1. Cs7Sr17I39 (P1): r2SCAN+rVV10 mass that the first step gives off as I 6.9 %